{"compound": "the aqueous cleavage of the Si-Si bond of Si(SiH3)(OH)2-SiH3 (a cluster model of silicon) by F⁻", "system": "4 further explicit waters, etchant at 1 mol/L, associative path", "method": "DLPNO-CCSD(T)/CBS//B3LYP-D4 plus ωB97M-V/SMD solvation", "remark": "this method missed its lab check; the change with temperature is unreliable", "log10 of the Eyring rate per bond in s⁻¹ (80 °C, 1 mol/L of etchant)": 4.5}
{"compound": "In–As bond cleavage in In(OH)2(H2O)-AsH2 (a cluster model of InAs) by HF in aqueous solution", "system": "no additional explicit waters, 1 M etchant, path with the incoming group binding the metal first", "method": "ωB97M-V/C-PCM//B3LYP-D4", "remark": "this method missed its lab check; the change with temperature is unreliable; the metal has fewer neighbors than in many solids, so may react far more easily than its film; the metal may hold too few waters; ωB97M-V's barriers on metals are below measured ones", "log10 of the Eyring rate per bond in s⁻¹ (80 °C, 1 mol/L of etchant)": -9.2}
{"compound": "H3O⁺-assisted hydrolysis of the Hf–N bond of Hf(OH)3-NH2 (a model cluster for the oxidized hafnium nitride surface) in water", "system": "hydrolytic pathway, 1 M etchant, 3 added explicit waters", "method": "LC-ωPBE-D3(BJ)/SMD//B3LYP-D4", "remark": "this method missed its lab check; the change with temperature is unreliable; the metal has fewer neighbors than in many solids, so may react far more easily than its film; the metal may hold too few waters; ωB97M-V's barriers on metals are below measured ones", "log10 of the Eyring rate per bond in s⁻¹ (80 °C, 1 mol/L of etchant)": 5.5, "log10 of the Eyring rate per bond in s⁻¹ (160 °C, 1 mol/L of etchant)": 6.9}
{"compound": "Zr–O bond cleavage in Zr(OH)3-OZr(OH)3 (a cluster model of ZrO2) by HF in aqueous solution", "system": "extra explicit waters: 4, etchant: 1 M, path: new group binds to the metal first", "method": "PBE0-D3(BJ)/SMD//B3LYP-D4", "remark": "this method missed its lab check; the change with temperature is unreliable; the metal has fewer neighbors than in many solids, so may react far more easily than its film; the metal may hold too few waters; ωB97M-V's barriers on metals are below measured ones; forms with a further bridge, which can be much lower, were left out", "log10 of the Eyring rate per bond in s⁻¹ (80 °C, 1 mol/L of etchant)": 5.8}
{"compound": "aqueous cleavage of the Si-N bond of Si(OPO(OH)2)(OH)2-NHSiH3 (a cluster model of nitride in phosphoric acid) by F⁻ with NH4⁺", "system": "3 additional explicit water molecules, 1 M preassociated etchant, associative pathway", "method": "r²SCAN-D4/SMD//B3LYP-D4", "remark": "this method missed its lab check; the change with temperature is unreliable; a deeper minimum may come first, from which it would be higher; ωB97M-V's Si-N barriers are far below those from measured etch rates", "log10 of the Eyring rate per bond in s⁻¹ (80 °C, 1 mol/L of preassociated etchant)": 7.7}
{"compound": "hydrolysis of GeH(SiH3)2–SiH3 (a cluster mimicking SiGe) at the Ge–Si bond promoted by NH3(aq)", "system": "reactants plus 3 explicit H2O, etchant conc. 1 M, direct non-adduct route", "method": "r²SCAN-D4/SMD//B3LYP-D4", "remark": "this method missed its lab check; the change with temperature is unreliable; ωB97M-V's barriers for Ge and SiGe are far above those from measured etch rates", "log10 of the Eyring rate per bond in s⁻¹ (80 °C, 1 mol/L of etchant)": -13.1}
{"compound": "Si-H bond scission in SiH2(NH2)-H by HF2⁻ in aqueous solution, as a model of hydrogen-rich nitride or polysilazane", "system": "associative attack at 1 molar etchant, with 3 more water molecules included explicitly", "method": "r²SCAN-D4/SMD//B3LYP-D4", "remark": "this method missed its lab check; the change with temperature is unreliable; probably overstates the barrier, as another protonated group would leave first", "log10 of the Eyring rate per bond in s⁻¹ (80 °C, 1 mol/L of etchant)": 4.2}
{"compound": "the aqueous cleavage of the Si-O bond of Si(C6H5)(OH)2-OSiH3 (a cluster model of a low-k film or a silane's monolayer) by water (helped by H3PO4)", "system": "3 further explicit waters, etchant at 1 mol/L, associative path", "method": "ωB97M-V/C-PCM//B3LYP-D4", "remark": "this method missed its lab check; the change with temperature is unreliable", "log10 of the Eyring rate per bond in s⁻¹ (80 °C, 1 mol/L of etchant)": -2.7, "log10 of the Eyring rate per bond in s⁻¹ (160 °C, 1 mol/L of etchant)": -2.0}
{"compound": "cleavage of the Si–N bond of the silicon nitride cluster model Si(NH2)2(OH)-NHSiH3 by H3PO4 in aqueous solution", "system": "associative attack at 1 molar etchant, with 2 more water molecules included explicitly", "method": "ωB97M-V/C-PCM//B3LYP-D4", "remark": "this method missed its lab check; the change with temperature is unreliable; probably overstates the barrier, as another protonated group would leave first; another path, with a much lower barrier, may be taken instead; ωB97M-V's Si-N barriers are far below those from measured etch rates", "log10 of the Eyring rate per bond in s⁻¹ (80 °C, 1 mol/L of etchant)": 6.8, "log10 of the Eyring rate per bond in s⁻¹ (160 °C, 1 mol/L of etchant)": 7.7}
{"compound": "Ga–Sb bond cleavage in GaCl2(H2O)-SbH2 (a cluster model of GaSb) by H3PO4 in aqueous solution", "system": "extra explicit waters: 3, etchant: 1 M, path: new group binds to the metal first", "method": "r²SCAN-D4/SMD//B3LYP-D4", "remark": "this method missed its lab check; the change with temperature is unreliable; the metal has fewer neighbors than in many solids, so may react far more easily than its film; the metal may hold too few waters; ωB97M-V's barriers on metals are below measured ones", "log10 of the Eyring rate per bond in s⁻¹ (80 °C, 1 mol/L of etchant)": 1.1, "log10 of the Eyring rate per bond in s⁻¹ (160 °C, 1 mol/L of etchant)": 2.7}
{"compound": "Si–O bond cleavage in Si(OH)2F-OSi(OH)3 (a cluster model of SiO2) by H3PO4 in aqueous solution", "system": "associative attack at 1 molar etchant, with 6 more water molecules included explicitly", "method": "ωB97M-V/C-PCM//B3LYP-D4", "remark": "this method missed its lab check; the change with temperature is unreliable", "log10 of the Eyring rate per bond in s⁻¹ (80 °C, 1 mol/L of etchant)": 0.5, "log10 of the Eyring rate per bond in s⁻¹ (160 °C, 1 mol/L of etchant)": 0.3}
{"compound": "Sn(OH)3-OGa(OH)2(H2O) cluster (model of an In-, Ga-, Zn- or Sn-based oxide such as IGZO or ITO) undergoing Sn-O bond cleavage by H3PO4 in aqueous solution", "system": "extra explicit waters: 3, etchant: 1 M, path: new group binds to the metal first", "method": "r²SCAN-D4/SMD//B3LYP-D4", "remark": "this method missed its lab check; the change with temperature is unreliable; a lower path may exist; the metal has fewer neighbors than in many solids, so may react far more easily than its film; the metal may hold too few waters; ωB97M-V's barriers on metals are below measured ones; forms with a further bridge, which can be much lower, were left out", "log10 of the Eyring rate per bond in s⁻¹ (160 °C, 1 mol/L of etchant)": 5.5}
{"compound": "Ge-Ge bond oxidation by aqueous peracetic acid (Ge cluster model GeH2(GeH3)-GeH3)", "system": "oxidation in a single elementary step, 1 molar etchant, 3 more waters included explicitly", "method": "r²SCAN-D4/SMD//B3LYP-D4", "remark": "this method missed its lab check; the change with temperature is unreliable; ωB97M-V's barriers for Ge and SiGe are far above those from measured etch rates", "log10 of the Eyring rate per bond in s⁻¹ (80 °C, 1 mol/L of etchant)": -1.3}
{"compound": "aqueous cleavage of the In-O bond of In(OH)2(H2O)-OGa(OH)2(H2O) (a cluster model of an oxide of In, Ga, Zn or Sn, such as IGZO or ITO) by HF with H3O⁺", "system": "reactants plus 3 explicit H2O, preformed etchant complex conc. 1 M, incoming group attaches to the metal first", "method": "PBE0-D3(BJ)/SMD//B3LYP-D4", "remark": "this method missed its lab check; the change with temperature is unreliable; the metal has fewer neighbors than in many solids, so may react far more easily than its film; the metal may hold too few waters; ωB97M-V's barriers on metals are below measured ones; forms with a further bridge, which can be much lower, were left out", "log10 of the Eyring rate per bond in s⁻¹ (80 °C, 1 mol/L of preassociated etchant)": 5.6}
{"compound": "the aqueous cleavage of the Si-Br bond of Si(SiH3)3-Br (a cluster model of silicon after a halogen's etch) by water", "system": "4 further explicit waters, in pure water, associative path", "method": "r²SCAN-D4/SMD//B3LYP-D4", "remark": "this method missed its lab check; the change with temperature is unreliable; rough, as its top isn't a saddle", "log10 of the Eyring rate per bond in s⁻¹ (80 °C, in pure water)": 6.0, "log10 of the Eyring rate per bond in s⁻¹ (160 °C, in pure water)": 5.8}
{"compound": "Si(OSiH3)(SiH3)2-H + H2O (aq, NH3-assisted), Si-H bond cleavage (native oxide of Si cluster)", "system": "associative attack at 1 molar etchant, with 3 more water molecules included explicitly", "method": "ωB97M-V/C-PCM//B3LYP-D4", "remark": "this method missed its lab check; the change with temperature is unreliable", "log10 of the Eyring rate per bond in s⁻¹ (80 °C, 1 mol/L of etchant)": 0.4}
{"compound": "reaction in which two HF molecules split the Si–O bond of Si(OSiH3)(CH3)2–OSiH3 (a cluster model of a low-dielectric-constant organosilicate) in water", "system": "microsolvated by 3 additional H2O, c(preassociated etchant) = 1 mol/L, direct path without an adduct", "method": "LC-ωPBE-D3(BJ)/SMD//B3LYP-D4", "remark": "this method missed its lab check; the change with temperature is unreliable", "log10 of the Eyring rate per bond in s⁻¹ (80 °C, 1 mol/L of preassociated etchant)": -0.8}
{"compound": "Ge-O scission by H3PO4 (aqueous, Ge cluster model GeH(GeH3)2-OH)", "system": "associative attack at 1 molar etchant, with 3 more water molecules included explicitly", "method": "LC-ωPBE-D3(BJ)/SMD//B3LYP-D4", "remark": "this method missed its lab check; rough, as its top isn't a saddle", "log10 of the Eyring rate per bond in s⁻¹ (25 °C, 1 mol/L of etchant)": 4.4}
{"compound": "wet chemical oxidation of the Al-P bond in AlP (cluster model AlCl2(H2O)-PH2) by aqueous H2O2", "system": "1 M etchant, +3 explicit H2O, multi-step oxidation", "method": "ωB97M-V/C-PCM//B3LYP-D4", "remark": "this method missed its lab check; the change with temperature is unreliable; probably too high, as this functional overestimates saddles with a long O-O bond; the metal has fewer neighbors than in many solids, so may react far more easily than its film; the metal may hold too few waters; ωB97M-V's barriers on metals are below measured ones", "log10 of the Eyring rate per bond in s⁻¹ (80 °C, 1 mol/L of etchant)": 0.6}
{"compound": "H3O⁺-assisted aqueous hydrolysis of the Ge-O bond in the Ge silicate cluster GeF3-OSi(OH)3", "system": "associative attack at 1 molar etchant, with 3 more water molecules included explicitly", "method": "ωB97M-V/C-PCM//B3LYP-D4", "remark": "this method missed its lab check; the change with temperature is unreliable", "log10 of the Eyring rate per bond in s⁻¹ (80 °C, 1 mol/L of etchant)": 3.6, "log10 of the Eyring rate per bond in s⁻¹ (160 °C, 1 mol/L of etchant)": 3.4}
{"compound": "aqueous-phase oxidation of the germanium–silicon bond in GeH3-SiH3 (a model cluster for SiGe) using H2O2 as the oxidant along with HF", "system": "3 additional explicit water molecules, 1 M preassociated etchant, stepwise oxidation", "method": "PBE0-D3(BJ)/SMD//B3LYP-D4", "remark": "this method missed its lab check; the change with temperature is unreliable; ωB97M-V's barriers for Ge and SiGe are far above those from measured etch rates", "log10 of the Eyring rate per bond in s⁻¹ (80 °C, 1 mol/L of preassociated etchant)": -5.3}
{"compound": "the aqueous oxidation of the Si-Si bond of Si(OH)3-SiH2CH3 (a cluster model of carbon-doped silicon) by peracetic acid", "system": "3 further explicit waters, etchant at 1 mol/L, multistep oxidation", "method": "PBE0-D3(BJ)/SMD//B3LYP-D4", "remark": "this method missed its lab check; the change with temperature is unreliable", "log10 of the Eyring rate per bond in s⁻¹ (80 °C, 1 mol/L of etchant)": 0.5}
{"compound": "aqueous cleavage of the Ge-Ge bond of Ge(OGeH3)3-GeH3 (a cluster model of germanium under its native oxide) by F⁻", "system": "associative attack at 1 molar etchant, with 3 more water molecules included explicitly", "method": "r²SCAN-D4/SMD//B3LYP-D4", "remark": "this method missed its lab check; the change with temperature is unreliable; rough, as its top isn't a saddle; ωB97M-V's barriers for Ge and SiGe are far above those from measured etch rates", "log10 of the Eyring rate per bond in s⁻¹ (80 °C, 1 mol/L of etchant)": -8.5}
{"compound": "Si–Si scission by aqueous NH4⁺/HF2⁻ in Si(SiH3)3-SiH3 (Si cluster model)", "system": "microsolvated by 3 additional H2O, c(preassociated etchant) = 1 mol/L, direct path without an adduct", "method": "r²SCAN-D4/SMD//B3LYP-D4", "remark": "this method missed its lab check; the change with temperature is unreliable", "log10 of the Eyring rate per bond in s⁻¹ (80 °C, 1 mol/L of preassociated etchant)": -9.8}
{"compound": "wet-etch step in which aqueous H2O2 breaks the Ge-O bond of the SiGe cluster model GeH(SiH3)2-OH while keeping its own O-O bond", "system": "reactants plus 3 explicit H2O, etchant conc. 1 M, direct non-adduct route", "method": "r²SCAN-D4/SMD//B3LYP-D4", "remark": "this method missed its lab check; the change with temperature is unreliable", "log10 of the Eyring rate per bond in s⁻¹ (80 °C, 1 mol/L of etchant)": 1.3}
{"compound": "Si-Ge oxidation reaction of SiF3-Ge(GeH3)3 (a molecular model of SiGe) with aqueous peroxyacetic acid", "system": "1 M etchant, +3 explicit H2O, multi-step oxidation", "method": "LC-ωPBE-D3(BJ)/SMD//B3LYP-D4", "remark": "this method missed its lab check; the change with temperature is unreliable; ωB97M-V's barriers for Ge and SiGe are far above those from measured etch rates", "log10 of the Eyring rate per bond in s⁻¹ (80 °C, 1 mol/L of etchant)": 2.9}
{"compound": "aqueous cleavage of the Si-Si bond of SiF3-SiH2PH2 (a cluster model of phosphorus-doped silicon) by F⁻", "system": "associative attack at 1 molar etchant, with 3 more water molecules included explicitly", "method": "DLPNO-CCSD(T)/CBS//B3LYP-D4 plus ωB97M-V/SMD solvation", "remark": "this method missed its lab check; the change with temperature is unreliable", "log10 of the Eyring rate per bond in s⁻¹ (80 °C, 1 mol/L of etchant)": 1.9}
{"compound": "aqueous cleavage of the Si-O bond of Si-OH at a corner of the cube Si8O12, whose other corners bear H (a cluster model of SiO2) by H3PO4", "system": "associative attack at 1 molar etchant, with 3 more water molecules included explicitly", "method": "LC-ωPBE-D3(BJ)/SMD//B3LYP-D4", "remark": "this method missed its lab check; the change with temperature is unreliable; a structure keeps a stray imaginary mode; the vibrations don't confirm a saddle", "log10 of the Eyring rate per bond in s⁻¹ (80 °C, 1 mol/L of etchant)": 0.2, "log10 of the Eyring rate per bond in s⁻¹ (160 °C, 1 mol/L of etchant)": 0.3}
{"compound": "the aqueous oxidation of the Ge-Ge bond of Ge(GeH3)2(OH)-GeH3 (a cluster model of germanium) by H2O2", "system": "3 further explicit waters, etchant at 1 mol/L, one-step oxidation", "method": "PBE0-D3(BJ)/SMD//B3LYP-D4", "remark": "this method missed its lab check; the change with temperature is unreliable; another saddle is lower in this method; ωB97M-V's barriers for Ge and SiGe are far above those from measured etch rates", "log10 of the Eyring rate per bond in s⁻¹ (80 °C, 1 mol/L of etchant)": -9.9}
{"compound": "aqueous cleavage of the In-O bond of In(OH)2(H2O)-OZn(OH)(H2O)2 (a cluster model of an oxide of In, Ga, Zn or Sn, such as IGZO or ITO) by water", "system": "microsolvated by 3 additional waters, hydrolysis in pure water", "method": "PBE0-D3(BJ)/SMD//B3LYP-D4", "remark": "this method missed its lab check; the change with temperature is unreliable; the metal has fewer neighbors than in many solids, so may react far more easily than its film; the metal may hold too few waters; ωB97M-V's barriers on metals are below measured ones; forms with a further bridge, which can be much lower, were left out", "log10 of the Eyring rate per bond in s⁻¹ (80 °C, in pure water)": 6.8, "log10 of the Eyring rate per bond in s⁻¹ (160 °C, in pure water)": 6.8}
{"compound": "aqueous cleavage of the Si-O bond of SiF-O at a corner of the cube Si8O12, whose other corners bear H (a cluster model of SiO2) by OH⁻", "system": "associative attack at 1 molar etchant, with 3 more water molecules included explicitly", "method": "ωB97M-V/C-PCM//B3LYP-D4", "remark": "this method missed its lab check; the change with temperature is unreliable", "log10 of the Eyring rate per bond in s⁻¹ (80 °C, 1 mol/L of etchant)": 3.0}
{"compound": "HF2⁻-induced splitting of Si(OSiH3)F2-OSiH3 (SiO2 model cluster) at its Si–O bond under aqueous conditions", "system": "no extra explicit waters, [etchant] = 1 mol/L, by an associative mechanism", "method": "DLPNO-CCSD(T)/CBS//B3LYP-D4 plus ωB97M-V/SMD solvation", "remark": "this method missed its lab check; the change with temperature is unreliable; with so few waters the barrier may be far off", "log10 of the Eyring rate per bond in s⁻¹ (80 °C, 1 mol/L of etchant)": 1.3}